DFT results

Calculations on a 6-layer stack of BN in Ab Bc Ca Ab Ca Bc stacking (sites lettered from the bottom, anions in capitals) with HSE06 on r²SCAN+rVV10 geometries (remark: not checked against measurements) yield an average electrostatic potential at the atoms of layer 2 relative to those of layer 1 (layers numbered from the bottom) of 134.5 mV, an average electrostatic potential at the atoms of layer 3 relative to those of layer 2 (layers numbered from the bottom) of 119.7 mV, an average electrostatic potential at the atoms of layer 4 relative to those of layer 3 (layers numbered from the bottom) of 114.4 mV, an average electrostatic potential at the atoms of layer 5 relative to those of layer 4 (layers numbered from the bottom) of -115.3 mV and an average electrostatic potential at the atoms of layer 6 relative to those of layer 5 (layers numbered from the bottom) of -134.1 mV.

Calculations on a 6-layer WS2 multilayer stacked AbA BcB CaC AbA BcB AbA from the bottom up (registry given bottom first, anions in caps) with HSE06 on r²SCAN+rVV10 geometries (remark: not checked against measurements) yield an average electrostatic potential at the atoms of layer 2 relative to those of layer 1 (layers numbered from the bottom) of -41.7 mV, an average electrostatic potential at the atoms of layer 3 relative to those of layer 2 (layers numbered from the bottom) of -49.3 mV, an average electrostatic potential at the atoms of layer 4 relative to those of layer 3 (layers numbered from the bottom) of -49.7 mV, an average electrostatic potential at the atoms of layer 5 relative to those of layer 4 (layers numbered from the bottom) of -49.3 mV and an average electrostatic potential at the atoms of layer 6 relative to those of layer 5 (layers numbered from the bottom) of 41.1 mV.